First-principles data

crystal & space group & system & method & remark & result \\
\hline
hexagonal ZnO & P6$_3$mc, no. 186 & Zn-site Na at an a-type TED, Burgers vector 1/3⟨11-20⟩, line along [0001], glide plane (1-100), core structure: 8 ring, one defect per 10.4 Å of line & HSE06 on r2SCAN geometries & not checked against measurements & most stable charge state (at the core, Fermi level at mid-gap) -1 e; most stable charge state (in the bulk, Fermi level at mid-gap) -1 e; transition level above the bulk valence band (0/-1, at the core) 0.66 eV \\
the aqueous cleavage of the Si-N bond of Si(NHSiH3)(OH)2-NHSiH3 (a cluster model of silicon nitride) by H2F3⁻ & - & 3 further explicit waters, etchant at 1 mol/L, associative path & ωB97M-V/SMD//B3LYP-D4 & this method missed its lab check & electronic energy of the reactant complex relative to the separated reactants -57.0 kJ/mol; electronic energy of the first transition state relative to the separated reactants (Si-F forms and H transfer) -26.0 kJ/mol; electronic energy of the intermediate relative to the separated reactants (adduct) -92.7 kJ/mol; electronic energy of the second transition state relative to the separated reactants (Si-N breaks) -71.3 kJ/mol; electronic energy of the product complex relative to the separated reactants -143.3 kJ/mol \\
a-InGaO (In:Ga = 1:2) & - & O atom (bonded to 1 In and 3 Ga; to 1 In and 2 Ga without the defect; 3.77 Å from the defect) at interstitial H (charge -1; as a hydroxyl; nearest metals Ga at 2.3 Å, In at 2.5 Å, In at 2.5 Å, In at 2.8 Å and Ga at 3.1 Å) & LAK on r2SCAN geometries & such values missed their lab check; a learned potential made the glass; metals trap two of the electrons, and in HSE06 such forms are almost never as stable as charge +1; includes a lasting rearrangement of the glass & quadrupole coupling C_Q of ¹⁷O -1.93 MHz \\
third transition state in the aqueous cleavage of the Si-N bond of Si(NHSiH3)(NH2)2-NH2 (a cluster model of silicon nitride) by OH⁻ with N(CH3)4⁺ & - & 3 further explicit waters, etchant at 1 mol/L, its parts already together, associative path; at this point: Si-N breaks & B3LYP-D4/C-PCM & - & Si-N distance (bond to the leaving group) 2.625 Å; magnitude of the imaginary frequency 108 cm-1 \\
reactant complex of the gas-phase reaction Ru(C2H5)Cp(CO)2 + C6H5OH → Ru(OC6H5)Cp(CO)2 + C2H6 & - & singlet; second reactant: a molecular model of a phenolic hydroxyl; surface modeled: an oxidised carbon mask, or a resist & ωB97X-D3(BJ) & - & entropy at 298 K and 1 bar relative to the separated reactants -173.1 J/(mol K); total Hirshfeld charge on the first reactant's atoms -0.04 e \\
(0001)-oriented crystalline SiO$_2$ (α-quartz) with 9.7 geminal surface hydroxyls per nm² & - & surface O atom (bonded to H and Si, and to Ga of the adsorbate; donating an H bond to O; 0.1 Å below the adsorbate-free surface's top heavy atom) beside intact adsorbed GaCl3, 0.70 nm⁻² coverage & r2SCAN ΔSCF on r2SCAN+rVV10 geometries & its lab check passed, but had no case like this & core-level O 1s binding energy (from the vacuum level of the adsorbate-free surface, calibrated to one measured line) 538.98 eV; core-level O 1s binding-energy shift (relative to the substrate's own line) 0.98 eV; initial-state part of the O 1s shift (relative to the substrate's own line) 1.06 eV; final-state (screening) part of the O 1s shift (relative to the substrate's own line) -0.08 eV \\
Ru in the core of the Σ5 (001) CSL twist boundary in bcc Mo & - & boundary loaded with 1.01 solute atoms per nm² & r²SCAN & this method missed its lab check & segregation energy from its most stable site in bulk Mo (negative if bound) (most stable site) -1.13 eV \\
Te-doped Si$_3$Ge (P-4m2, 0.521% of Si sites substituted, 1.9×10²⁰ cm⁻³) & - & ordered (non-random) alloy, ordered array of neutral dopants, site adjacent to 2 Si and 2 Ge atoms, undoped-host r2SCAN cell, site point group C2v, SOC off & r²SCAN & the same calculation in HSE06 missed its lab check; another form is close in energy, and other methods may prefer it & optical effective mass (undoped host with as many electrons in rigid bands) 0.432 m_e; unscreened plasma energy (undoped host with as many electrons in rigid bands) 1.10 eV \\
monoclinic HfO$_2$ & - & N$_{\mathrm{O}}$-Ti$_{\mathrm{Hf}}$ pair, charge +3, on the O site with 3 Hf at 2.04 to 2.14 Å, atom: O with 1 N at 1.46 Å, 1 Ti at 1.97 Å and 2 Hf at 2.40 to 2.75 Å, 1.5 Å from the defect & r2SCAN ΔSCF & such values missed their lab check & core-level O 1s binding-energy shift (relative to the same site in the perfect crystal) 2.97 eV; core-level O 1s binding-energy shift (relative to the mean over O's sites in the perfect crystal) 2.73 eV; initial-state part of the O 1s shift (relative to the same site in the perfect crystal) 3.13 eV; final-state (screening) part of the O 1s shift (relative to the same site in the perfect crystal) -0.16 eV \\
bare Ir(111) substrate & - & ordered monolayer of the alcohol C4H10O (R-OH → RO* + ½ H2, R = butyl), 4.49 molecules/nm², 2 per cell & rev-vdW-DF2 & this kind of calculation missed its lab check; such tilts were far too large & mean tilt of the tails from the surface normal 42 degrees \\
wurtzite GaN & P63mc & Ca on Ga's site next to Ge on Ga's site, charge +1, spin 1/2, about C1 symmetry, nucleus: Ca with 4 N at 2.19 to 2.27 Å, part of the defect, 2.25 Å from the atom with the most spin & DD-PBE0 on HSE06 geometries & the isotropic part lacks core polarization & isotropic ⁴³Ca hyperfine coupling a -9.39 MHz; axial ⁴³Ca hyperfine coupling b (A∥ = a + 2b) -6.98 MHz \\
HfZrO$_4$ & Pc, no. 7 & Si$_{\mathrm{Hf}}$-Va$_{\mathrm{O}}$ pair, O position, neighbour shell 2 Hf + 2 Zr averaging 2.19 Å, spin moment 1 μB at q = +1, 0 μB at q = 0, metastable at q = 0 & HSE & one charge is never the lowest (negative U) & transition level above valence band (+1/0) 4.21 eV; transition level below conduction band (+1/0) 1.41 eV \\
adsorbate-free Rh(111) & - & surface Rh atom (bonded to 9 Rh, and to Cl of the adsorbate; level with the adsorbate-free surface's top heavy atom; one of 6 alike) beside intact adsorbed MoOCl4, 1.01 nm⁻² coverage & r2SCAN+rVV10 & at best metastable, as a reacted form is lower & shortest bond length Rh-Rh 2.64 Å; longest bond length Rh-Rh 2.72 Å; bond length Rh-Cl (to the adsorbate) 2.47 Å \\
amorphous InGaZnO$_4$ slab bearing 6.9 OH per square nanometer of surface & - & band of the O-H stretch of hydrogen-bonded OH bonded to two Zn (one mode per cell) at the reacting site before the step O-AlCl2* + H2O → O-AlCl(OH)* + HCl (earlier: AlCl3 monomer binds at O-H and loses Cl as HCl), computational cell 1.2 nm² in area & rev-vdW-DF2 & such values missed their lab check in r2SCAN+rVV10; one small patch, and a learned potential made the glass & harmonic wavenumber 3457 cm-1 \\
a-InZnO (In:Zn = 2:1) & - & Zn atom (neighbours O at 1.97, 1.99, 2.05, 2.09 and 2.43 Å; nearest metal In at 2.91 Å; 3.1 Å from the defect) at an O vacancy (charge +2; the missing O was bonded to 2 In and 1 Zn; nearest metals Zn at 1.5 Å, In at 2.1 Å, Zn at 2.7 Å, In at 2.9 Å and Zn at 3.1 Å) & r2SCAN ΔSCF & not checked against measurements; a learned potential made the glass; without the cell's charged background, about 0.2 eV higher per unit of positive charge & core-level Zn 2p binding-energy shift (relative to its element's mean in the defect-free film) -0.17 eV \\
In-Ga-Zn oxide (amorphous, 2:1:1 metal atomic ratio) & - & hydroxyl's O at interstitial H (charge -1; with two electrons trapped on metals) & HSE06 on r2SCAN geometries & such values missed their lab check; a learned potential made the glass; most sites may ionize in a larger cell; some sites aren't minima in HSE06; most sites include a lasting rearrangement of the glass; most sites are probably less stable than at charge +1 & size of the quadrupole coupling C_Q of ¹⁷O (mean over 33 sites) 5.37 MHz; size of the quadrupole coupling C_Q of ¹⁷O (lowest of 33 sites) 2.08 MHz; size of the quadrupole coupling C_Q of ¹⁷O (highest of 33 sites) 7.15 MHz; scatter (1σ) of the size of the quadrupole coupling C_Q of ¹⁷O (over 33 sites) 1.06 MHz; size of the quadrupole coupling C_Q of ¹⁷O (mean over the 6 sites where it's bonded to 2 In and 1 Zn) 5.57 MHz \\
bare Al(111) substrate & - & ordered monolayer of the phosphonic acid C8H19O3P (R-PO(OH)2 → RPO3* + H2, R = octyl), 3.63 molecules/nm², 1 per cell & BEEF-vdW on rev-vdW-DF2 geometries & not checked against measurements; a thicker slab binds a little more weakly & reaction energy per molecule (from the uncoated surface and the gas, negative if favourable) -3.58 eV \\
In-Ga-Zn oxide (amorphous, 10:1:1 metal atomic ratio) & - & O atom (bonded to 2 In, 1 Ga and 1 Zn; to 3 In and 1 Ga without the defect; 4.00 Å from the defect) at interstitial H (charge +1; as a hydroxyl; nearest metals Zn at 2.5 Å, In at 2.7 Å, In at 2.8 Å, In at 2.8 Å and In at 3.4 Å) & HSE06 on r2SCAN geometries & such values missed their lab check; a learned potential made the glass & quadrupole coupling C_Q of ¹⁷O 3.20 MHz \\
Al$_2$O$_3$ film on the Al$_{0.25}$Ga$_{0.75}$N(0001) substrate & - & Ga atom (bonded to 3 N at 1.99 to 2.12 Å and 1 Al at 2.76 Å; 1.8 Å from the defect's centre; 3.3 Å into the Al0.25Ga0.75N from the interface at the Ga face (0001) of Al0.25Ga0.75N) at an N vacancy (charge -1; 4.0 Å into the Al0.25Ga0.75N from the interface at the Ga face (0001) of Al0.25Ga0.75N) in a stack & HSE06 ΔSCF & atoms' shifts narrowly missed their lab check; one small model of the interface; the glass has partly ordered & core-level Ga 2p binding-energy shift (relative to the mean line inside the Al0.25Ga0.75N without the defect) -1.02 eV \\
reaction AlH3(N(CH3)3)* → AlH2(N(CH3)3)* + H* on Al-terminated Al3Ti(110) precovered with 7.1 Br per nm² & - & slab area 1.4 × 10⁻¹⁴ cm² per cell & optB88-vdW//rev-vdW-DF2 & the same calculation in rev-vdW-DF2 missed its lab check on clean surfaces' barriers; the surface itself rearranges; an adsorbed state may be short-lived; the layer has a lower arrangement that the search missed; the layer rearranges into a higher form than its reference, and a lower one may exist; the search may have missed a lower arrangement of the layer; may include a further rebuilding of the surface & activation barrier from the adsorbed reactant 0.68 eV \\
RuSi & Pm-3m & interstitial C next to a vacancy of Ru & RPBE + defect scattering theory & not checked against measurements & residual resistivity in the dilute limit 25.3 μΩ cm per at.% \\
TaSi2 & P6222 & interstitial Cd & RPBE on r2SCAN geometries & not checked against measurements; it pushes an atom of Si off its site & solution energy (against bulk Cd) 6.10 eV \\
Br-terminated Si(100)-(2×1), one Br per dimer atom & - & etch step (*Si)2(*SiBr)SiBr + F(g) → (*Si)2SiBrF + *SiBr• (F• breaking the Si-Si dimer bond), periodic surface cell, 1.18 nm² in area & rev-vdW-DF2//r2SCAN+rVV10 & not checked against measurements; other bonds change too & reaction energy (from the separated reactants to the product) -3.32 eV \\
the aqueous cleavage of the Sn-O bond of Sn(OH)3-OSn(OH)3 (a cluster model of SnO2) by H2O2 (keeping its O-O bond) & - & 3 further explicit waters, etchant at 1 mol/L, a path on which the metal first binds the new group & LC-ωPBE-D3(BJ)/SMD//B3LYP-D4 & this method missed its lab check; the change with temperature is unreliable; the metal has fewer neighbors than in many solids, so may react far more easily than its film; the metal may hold too few waters; ωB97M-V's barriers on metals are below measured ones; forms with a further bridge, which can be much lower, were left out & log10 of the Eyring rate per bond in s⁻¹ (80 °C, 1 mol/L of etchant) 6.7 \\
the aqueous oxidation of the Ge-Si bond of GeH(SiH3)(OH)-SiH3 (a cluster model of SiGe) by H2O2 with F⁻ & - & 3 further explicit waters, etchant at 1 mol/L, its parts already together, multistep oxidation & ωB97M-V/C-PCM//B3LYP-D4 & this method missed its lab check; the change with temperature is unreliable; ωB97M-V's barriers for Ge and SiGe are far above those from measured etch rates & log10 of the Eyring rate per bond in s⁻¹ (80 °C, 1 mol/L of preassociated etchant) -1.8 \\
In-Ga-Zn oxide (amorphous, 2:1:3 metal atomic ratio) & - & O atom (bonded to 1 In and 2 Ga; 2.82 Å from the defect) at an O vacancy (charge +2; the missing O was bonded to 1 Ga and 3 Zn; nearest metals Zn at 2.3 Å, Zn at 2.4 Å, Zn at 2.6 Å, Ga at 3.0 Å and Zn at 3.4 Å) & r²SCAN & not checked against measurements; a learned potential made the glass; without the cell's charged background, about 0.2 eV higher per unit of positive charge; with the core hole its sign may differ & initial-state O 1s binding-energy shift (relative to its element's mean in the defect-free film) -0.01 eV; initial-state O 1s binding-energy shift (relative to the same atom without the defect) -0.11 eV \\
crystalline AlSb (F-43m) containing 6.25 C_Al impurities per hundred Al sites (1.1×10²¹ cm⁻³) & - & ordered doping with neutral centers, lattice parameters constrained to undoped r2SCAN+rVV10 values, excluding spin-orbit coupling & HSE06 on r2SCAN geometries & not checked against measurements & calculated band gap of the undoped host 1.738 eV; calculated change in the band gap on doping (between the host-like band edges) -0.006 eV \\
amorphous In-Ga-Zn oxide (In:Ga:Zn = 1:2:1) & - & Ga atom (bonded to 4 O at 1.82 to 1.88 Å) (the lower in coupling of 2 such), defect-free, quenched sample 7 & LAK on r2SCAN geometries & such values missed their lab check; a learned potential made the glass & quadrupole coupling C_Q of ⁷¹Ga -20.8 MHz \\
TiSi$_2$O$_6$ glass & - & reaction Si-O + H2O → Si-OH + H-O of one molecule with one Si-O bond, for one representative 1.61 Å Si–O bond, attacked Si coordinated by 4 O, leaving O by 2 Si, Si–O–Si angle 134° & r2SCAN+rVV10 & barely checked against measurements; a learned potential made the glass; other bonds change too; probably about 0.2 eV too low, to judge by coupled cluster on molecules; the search is unsure in glasses with a metal; includes the molecule's move from another atom, where it may react more easily; the attacked bond doesn't fully break & activation barrier (from the molecule's lowest state beside the bond) 2.14 eV \\
tetragonal (P42/nmc) HfO2 with Y on 6.25% of the cation sites and H on 3.12% of the anion sites & - & stress-free, one quasi-random Hf30Y2O62H2 cell & GGA-PBEsol & the same calculation in r2SCAN+rVV10 missed its lab check; linear only in small fields & mean static permittivity (at fixed strain) 69.9; lowest principal static permittivity (at fixed strain) 19.8; middle principal static permittivity (at fixed strain) 82.6; highest principal static permittivity (at fixed strain) 107.2 \\
gaseous Co(NO) & - & name: nitrosylcobalt & B2GP-PLYP-D3(BJ)//ωB97X-D3(BJ) & not checked against measurements; a ground state's spin is unsure; lacks the spin-orbit correction & vertical electron affinity 1.34 eV \\
Ru(chd)(CO)$_3$* → Ru(cyclo[CH$_2$CHCHCHCHCH])(CO)$_3$* + H* step on Ru(0001) with 3.8 CO per 100 Å² preadsorbed & - & 1.59 nm² cell, chd: 1,3-cyclohexadiene & harmonic transition-state theory on optB88-vdW//rev-vdW-DF2 & the same calculation in rev-vdW-DF2 missed its lab check on clean surfaces' barriers; may be too fast, as any rise to the separated fragments isn't counted & log10 of the forward rate constant in s⁻¹ (200 °C) 4.5; log10 of the forward rate constant in s⁻¹ (300 °C) 6.2; log10 of the forward rate constant in s⁻¹ (400 °C) 7.4; log10 of the reaction probability per collision from the gas (300 °C, if the layer doesn't block it) 0.0 \\